Simulation summary

* OH-terminated α-cristobalite SiO2(101) bearing 4.9 single Si–OH groups per square nanometer, C atom (in a molecule with no bond to the surface; bonded to 2 H and 2 C; C-C 1.49 to 1.52 Å) of intact adsorbed butanal, coverage 0.61 per nm²: r2SCAN on r2SCAN+rVV10 geometries (remark: at best metastable, as a reacted form is lower) Q_Bader of C (ground state) 0.01 e, Q_Bader of C (final state, incl. core-hole charge) -1.11 e, ΔN_Bader of the adsorbate (core-hole state minus ground state, overestimates charge transfer) 0.06
* amorphous In-Ga-Zn oxide (In:Ga:Zn = 1:3:2), O atom (bonded to 2 Ga and 1 Zn at 1.87 to 1.94 Å), defect-free, quenched sample 2: r2SCAN (remark: such values missed their lab check; a learned potential made the glass) ¹⁷O C_Q 5.36 MHz, electric field gradient asymmetry parameter 0.56